compound & space group & system & functional & remark & result \\
\hline
CrRu2ZnGa & Pmmn & - & DFT-r2SCAN & - & net magnetic moment μ 0.26 Bohr magnetons per atom \\
Fe3Co2Pd & P-3m1 & - & MACE-MPA-0 (machine-learned potential) & - & E$_{f}$ 0.03 eV per atom \\
MoCr5 & Cmmm & - & RPA@r2SCAN & - & E$_{f}$ 0.05 eV per atom \\
Sn$_{4}$TiSSe$_{9}$ & P3m1 & - & rVV10 & - & calculated density 5.398 g cm⁻³; average nearest-neighbor distance ⟨d$_{NN}$⟩ 2.722 angstrom; length of lattice vector a 3.854 angstrom; lattice parameter c 30.27 angstrom; average of the 6 shortest interatomic distances from the Sn site 2.761 angstrom \\
Fe$_{5}$Pt$_{4}$Ni & P4/mmm & +1.5% strain applied along the [001] axis & DFT-HSE06 & doubtful: the cell isn't fully relaxed & calculated energy band gap 0.00 eV \\
BaZnC2O6 & R-3m & - & DFT-r2SCAN & - & electron band mass 0.65 m_e \\
C$_{2}$N$_{4}$O$_{4}$Te$_{3}$ & C2/c & at 6 GPa & HSE06+D3 & - & distance from carbon to the furthest atom in its first coordination sphere 1.403 angstrom; volume change -25.01 % \\
BaSrMg$_{5}$Ag$_{5}$ & Pmmm & - & DFT-r2SCAN & - & E$_{f}$ -0.20 eV per atom \\